DFT results

Calculations on intermetallic WNb4 (space group P-1) with BEEF-vdW yield a density of states N(E) averaged over approximately E_F ± 0.4 eV of 1.221 states/eV per atom.
With HSE, we obtain for tantalum vanadium carbide (TaV3C4) (space group Pm-3m) a density of states N(E) averaged over approximately E_F ± 0.4 eV of 0.400 states/eV per atom, a VRH shear modulus G of 253.7 GPa, a Young's modulus (Voigt–Reuss–Hill average) of 609.4 GPa, an ω_max(Γ) of the simulation cell of 791.3 cm⁻¹, a mixing energy relative to TaC and VC in the Fm-3m structure of 70.72 meV per atom and a ν_H of 0.201.